DFT results

Crystal  Symmetry  System  Method  Mean outward shift of the defect site's first shell of neighbours [Å]  Largest shift of a host atom [Å]
monoclinic ordered Sn₀.₂₅Ge₀.₂₅Si₀.₅C  Pm, #6  neutral missing C atom (next to 1 Ge, 1 Si and 2 Sn), periodic cell with 32 atoms  PBEsol  -0.070  0.231
monoclinic ordered Ga₀.₅Al₀.₅N  Cm, #8  neutral missing Ga atom (site 3 of 3), periodic cell with 36 atoms  PBEsol  0.155  0.162
rhombohedral Ga₅N₂P₂As  R3m, #160  neutral missing P atom (site 2 of 2), periodic cell with 40 atoms  r²SCAN  -0.108  0.206
orthorhombic CaHg  Cmmm, #65  neutral Ca on the Hg site, biaxial ε∥ = +1% on (110), 32 atoms/cell  PBEsol  0.188  0.192